Calculations on the (111) surface of UN2 [Fm-3m] (18.1 Å film) with mTASK yield an ionization energy of 5.09 eV.
Calculations on the (001) facet of Pt8Ta [I4/mmm, No. 139] (film 5.9 angstroms in thickness) with SG4 yield a work function of 5.24 eV.
With r2SCAN+rVV10, we obtain for CoRuP2 [P21/m] a formation energy of -0.58 eV/atom.
Calculations on the (100) surface of Ti3MoC4 [I4/mmm] (6.4 Å film) with PBEsol yield a density of states within about 0.2 eV of the Fermi level of 0.209 states/eV per atom.
With r²SCAN, we obtain for the v(Mg)^0 defect (site 6 of 7) in SnGaMg14 [Amm2, No. 38] (32 atoms per supercell) a mean outward shift of the defect site's first shell of neighbours of -0.038 Å and a largest shift of a host atom of 0.183 Å.
Calculations on a 2D form of SnSr2I6 [C2/m, No. 12] (layer count 2) with HLE17 yield a mean electron effective mass of 0.70 m_e.
Calculations on a neutral Sn vacancy in SnGe7 [P-4m2] (32-atom cell, Ge-rich) with rev-vdW-DF2 (remark: doubtful: it includes the strain energy of another functional's geometry) yield a formation energy of 1.36 eV.
Calculations on the Ir(Au) defect in Au2Nb3 [I4/mmm, No. 139] (with 25% iridium) with PBEsol yield a density of states within about 0.4 eV of the Fermi level of 0.748 states/eV per atom.
Calculations on the (10-10) facet of AlAg2Y3 [P-3m1, No. 164] (film 8.7 angstroms in thickness) with PBEsol yield a surface energy of 1.22 J/m2.
Calculations on the (010) facet of FeTlBr3 [Pnma, No. 62] (film 3.8 angstroms in thickness) with PBEsol yield an electron affinity of 4.48 eV.
Calculations on the v(Cu)^0 defect in Cu2PdPt8 [P-1, No. 2] (33 atoms per supercell) with r²SCAN yield a mean outward shift of the defect site's first shell of neighbours of -0.028 Å and a largest shift of a host atom of 0.043 Å.
Calculations on the (100) facet of LaMgNO [Pca2_1, No. 29] (film 11.4 angstroms in thickness) with HISS yield a calculated band gap of 2.95 eV.
With PBEsol, we obtain for Ag3CuAl3 [I4mm] a density of states within about 0.2 eV of the Fermi level of 0.274 states/eV per atom.
Calculations on InPdTi [P-62m, No. 189] with HSE06 (remark: doubtful: it includes the strain energy of another functional's geometry) yield a formation energy of -0.58 eV/atom.
With rMS-RPBEl, we obtain for the O(N) defect in WCrCN [P3m1, No. 156] (on 1 of 9 sublattice sites) (remark: doubtful: it includes the strain energy of another functional's geometry) a substitution energy of -1.00 eV.
With EAM (force field), we obtain for Pt7CuAg6 [Amm2, No. 38] a transverse speed of sound in a polycrystal of 1.744 km/s and an elastic Debye temperature of 234.7 K.
Calculations on the Br(O) defect (site 3 of 4) in AlLa3O6 [Cmc2_1, No. 36] (on 1 of 24 sublattice sites) with PBEsol yield a calculated widest gap near the Fermi level of 2.989 eV and a calculated gap between filled and empty levels of 0.704 eV.
Calculations on CuAg3Co2 [P3m1, No. 156] with PBEsol yield a density of states within about 0.2 eV of the Fermi level of 0.839 states/eV per atom, a spin polarisation near the Fermi level of -62.73 %, a shear modulus (Hill average) of 49.52 GPa, a Young's modulus (Hill average) of 133.8 GPa, an elastic constant C11 of 241.6 GPa and an elastic constant C12 of 140.2 GPa.
Calculations on Cu2CaSi [R-3m, No. 166] with r²SCAN yield a formation energy of -0.33 eV/atom.
With r²SCAN, we obtain for a thin (110)-oriented layer of CuAgLa (thickness t ≈ 8 Å (ordered-cell indices), Y substitution at the outermost La sites) a density of states within about 0.2 eV of the Fermi level of 0.635 states/eV per atom.
Calculations on the Sb(Ti)^0 defect (next to 4 Sb and 8 Ti) in In2Ti5Sb [I4/mmm, No. 139] (32 atoms per supercell, pure elements as reference) with SevenNet-0 (machine-learned potential) yield a formation energy of -0.15 eV.
Calculations on the I(Te) defect in SnTe2 [Pa-3, No. 205] (on 1 of 16 sublattice sites) with PBEsol yield a substitution energy of -0.75 eV.
With HSE06, we obtain for the v(Sc)^0 defect in a sheet of ScSeCl (36 atoms per supercell) (remark: doubtful) an ionization energy of 7.24 eV.
With r2SCAN+SOC, we obtain for a vanadium-for-Ta substitution in MoW3Nb3Ta [R3m, No. 160] (on 1 of 4 sublattice sites) a substitution energy of 0.18 eV.